- ordered LiTa0.5Nb0.5O3(11-20) slab in R-3, rhombohedral, thickness t = 10.3 Å: r²SCAN+D3(BJ)-ATM specific surface energy 1.3 J/m2
- Si4C3Ge(010) slab in Cm, monoclinic, thickness t = 4.8 Å: DFT (PBEsol) specific surface energy 1.5 J/m2
- Th2S3-type titanium(III) oxide(100) slab in Pnma, orthorhombic, thickness t = 7.9 Å: MACE-MPA-0 (machine-learned potential) specific surface energy 0.4 J/m2
- ordered Mg0.5Cd0.25Zn0.25O(11-20) slab in P3m1, trigonal, thickness t = 6.6 Å: MACE-MPA-0+D3(BJ) (machine-learned potential) specific surface energy 1.3 J/m2
- GaAlNAs(11-20) slab in P3m1, trigonal, thickness t = 5.3 Å: DFT (PBEsol) specific surface energy 0.5 J/m2
- orthorhombic ZnGeN2 in Pna21, (010) surface, 9.7 Å film: PET-MAD-S 1.6+D3(BJ) (machine-learned potential) specific surface energy 2.1 J/m2
- MgZrN2 in R-3m, (11-20) surface, 6.4 Å film: PET-OMat-S (machine-learned potential) specific surface energy 2.2 J/m2
- TiTaRu2(110) slab in P4/mmm, tetragonal, thickness t = 8.7 Å: DFT (PBE) (remark: doubtful: it includes the strain energy of another functional's geometry) specific surface energy 2.2 J/m2
- hexagonal Ni3Sn(0001) slab, thickness t = 6.3 Å: SevenNet-0 (machine-learned potential) specific surface energy 1.2 J/m2
- bcc indium(111) slab, thickness t = 14.3 Å: r²SCAN+rVV10 (remark: doubtful: it includes the strain energy of another functional's geometry) specific surface energy 0.5 J/m2 [expt.: In (I4/mmm): mean surface energy 0.63 J/m² (generally measured just below melting point)]
- tantala(010) slab in Cmmm, orthorhombic, thickness t = 6.5 Å: DFT (PBE) (remark: doubtful: it includes the strain energy of another functional's geometry) specific surface energy 0.6 J/m2
- KSrCO3F in P-6m2, (11-20) surface, 10.5 Å film: DFT (PBE) (remark: doubtful: it includes the strain energy of another functional's geometry) specific surface energy 0.4 J/m2
- hcp copper(0001) slab, thickness t = 4.1 Å: r2SCAN meta-GGA (remark: doubtful: it includes the strain energy of another functional's geometry) specific surface energy 1.5 J/m2 [expt.: Cu (Fm-3m): mean surface energy 1.72 J/m² (polycrystal)]
- antifluorite sodium telluride(111) slab, thickness t = 4.1 Å: r2SCAN meta-GGA (remark: doubtful: it includes the strain energy of another functional's geometry) specific surface energy 0.2 J/m2
- Ga2AlBi3(100) slab in I-4m2, tetragonal, thickness t = 4.5 Å: DFT (PBEsol) specific surface energy 0.4 J/m2
- ZrSiC2 in P3m1, (11-20) surface, 8.3 Å film: DFT (PBEsol) specific surface energy 1.3 J/m2
- ordered Sc0.5In0.5N(11-20) slab in R-3m, rhombohedral, thickness t = 6.5 Å: PET-OMat-S (machine-learned potential) specific surface energy 1.8 J/m2
- tetragonal tungsten disilicide(001) slab in I4/mmm, tetragonal, thickness t = 3.9 Å: DFT (PBE) (remark: doubtful: it includes the strain energy of another functional's geometry) specific surface energy 2.4 J/m2
- AlBN2(11-20) slab in P3m1, trigonal, thickness t = 7.1 Å: DFT-LDA (remark: doubtful: it includes the strain energy of another functional's geometry) specific surface energy 1.4 J/m2
- TaNbCN(11-20) slab in R3m, rhombohedral, thickness t = 7.9 Å: DFT (PBE) specific surface energy 2.7 J/m2
- CoNi2Si6(11-20) slab in P-3m1, trigonal, thickness t = 5.7 Å: DFT (PBE) specific surface energy 1.5 J/m2
- rock-salt TiN in Fm-3m, (001) surface, 6.3 Å film: PET-MAD-S 1.6 (machine-learned potential) specific surface energy 1.3 J/m2
- NaTaN2(11-20) slab in R-3m, rhombohedral, thickness t = 9.3 Å: DFT (PBEsol) specific surface energy 1.6 J/m2
- alpha-cristobalite silica(100) slab in P41212, tetragonal, thickness t = 12.7 Å: BLYP (remark: doubtful: it includes the strain energy of another functional's geometry) specific surface energy 1.9 J/m2 [expt.: SiO2 (phase not stated): mean surface energy 0.2577 J/m² (powder, filler surface in air, sum of dispersion and polar components, gravimetric wetting measurement)]
- RuCoZnGe in F-43m, (110) surface, 8.2 Å film: DFT (PBEsol) specific surface energy 1.8 J/m2
- CuPt-ordered GaAlAs2 in R3m, (11-20) surface, 8.0 Å film: DFT (PBEsol) specific surface energy 0.7 J/m2
- LiPt(11-20) slab in P-6m2, hexagonal, thickness t = 5.5 Å: DFT-LDA specific surface energy 2.0 J/m2
- Ta2MoCo9(0001) slab in R-3m, rhombohedral, thickness t = 12.3 Å: r2SCAN meta-GGA (remark: doubtful: it includes the strain energy of another functional's geometry) specific surface energy 3.1 J/m2
- AlCu(100) slab in C2/m, monoclinic, thickness t = 3.8 Å: DFT (PBEsol) specific surface energy 1.4 J/m2
- Mn2NiZn(110) slab in P4/mmm, tetragonal, thickness t = 4.1 Å: SevenNet-0 (machine-learned potential) specific surface energy 1.5 J/m2
- Al2PAs in R3m, (11-20) surface, 7.9 Å film: DFT (PBE) specific surface energy 0.8 J/m2
- W2CSi(11-20) slab in P-6m2, hexagonal, thickness t = 7.4 Å: DFT (PBEsol) specific surface energy 2.9 J/m2